First-principles data

Q: What does r²SCAN+rVV10 give for SF4 (120) (space group No. 43)?
A: The surface energy is 0.1 J/m2.

Task: estimate the r2SCAN meta-GGA result for Ga3GeAs3 (space group No. 146).
Answer: volume 23 Å³/atom

Q: What does r2SCAN meta-GGA give for NbAl5 (space group No. 12)?
A: The net moment is 0.0 μB/atom.

Q: What does r²SCAN+rVV10, for the best-conducting or the mean polarisation give for Ca4Sn3S5 (space group I4/mmm)?
A: The photon energy at which transitions between bands give an ε2 of 1 for the best-conducting or the mean polarisation is 0.56 eV.

Q: What does r2SCAN meta-GGA give for TlBaLaSc2Se2S4 (space group No. 9)?
A: The shear modulus is 26 GPa and the Young's modulus is 65 GPa.

Task: estimate the DD-r²SCANH with spin-orbit coupling result for Ba5Nb4O15 (space group No. 164).
Answer: excess of the least direct gap over the band gap by DD-r2SCANH 0.02 eV

Q: What does r2SCAN meta-GGA give for half-Heusler TiRhBi (temperature: 600, carriers: electrons, doping: 19)?
A: The mobility of electrons at 600 K by AMSET along the second-best axis is 7 cm²/(V s), the share of polar phonons in the pure crystal's scattering of electrons at 600 K is 85 %, the rate at which polar phonons scatter electrons in the pure crystal at 600 K is 79.0 per ps, the mobility with 10¹⁹ electrons per cm³ at 600 K by AMSET is 7 cm²/(V s), the conductivity with 10¹⁹ electrons per cm³ at 600 K by AMSET is 11 S/cm and the peak power factor with electrons at 600 K by AMSET along the best axis is 40.3 μW/(cm K²).

Q: What does anisotropic Eliashberg theory in r²SCAN give for Zr3O2 (space group No. 167)?
A: The superconducting temperature by anisotropic Eliashberg theory in r2SCAN, with any correction for spin-orbit coupling is 0.0 K.

Q: What does r2SCAN meta-GGA give for ErWB4 (10-12) (space group No. 191)?
A: The surface energy is 1.9 J/m2.

Task: estimate the r2SCAN meta-GGA result for Ti3BeB4C (space group Amm2).
Answer: phonon-limited resistivity at 300 K along the best direction in r2SCAN 10.25 μΩ cm, ratio of the highest to the lowest resistivity by direction in r2SCAN 1.43, phonon-limited resistivity at 77 K by Ziman's formula in r2SCAN 0.38 μΩ cm, rise of the phonon-limited resistivity with temperature at 300 K 0.525 % per K, Drude lifetime of the electrons at 300 K in r2SCAN 46.8 fs and plasma energy in r2SCAN 3.00 eV

Q: What does r²SCAN+rVV10 give for CuSiSe (space group No. 164)?
A: The volume is 20 Å³/atom.

Q: What does r²SCAN, from the optical spectrum give for Ca3LaO4 (space group I4132)?
A: The plasma energy of the free electrons is 2.43 eV.

Task: estimate the Ziman's formula (on r²SCAN's electron-phonon coupling, with PBEsol's spin-orbit correction) result for CoNiPtSi6 (space group No. 44) (spin-orbit: if heavy).
Answer: rise of the phonon-limited resistivity with temperature at 300 K in r2SCAN, with any correction for spin-orbit coupling 0.408 % per K

Q: What does r²SCAN's bands fitted to HSE06's (with spin-orbit coupling) give for Rb2Na2Sn2Sb2BrCl (space group No. 160) (temperature: 600, bands: hse06, carriers: electrons, doping: 19)?
A: The band gap of the bands used, in HSE06 with spin-orbit coupling is 1.45 eV.

Task: estimate the r2SCAN meta-GGA result for half-Heusler YPtSb (111) (remark: may be polar).
Answer: surface energy 1.5 J/m2

Task: estimate the HSE06 hybrid DFT result for Na3TaNb2O6 (space group No. 187).
Answer: calculated band gap 2.1 eV